Compound & Functional & Remark & Electron barrier height [eV] & Hole barrier height [eV] \\
\hline
NiB in contact with Ge(110) & r2SCAN with HSE06 band edges & this method failed its lab check & 0.50 & 0.16 \\
TiSi$_{2}$ in contact with Si(001), with Te segregation & r2SCAN with HSE06 band edges & this method failed its lab check & 0.32 & 0.80 \\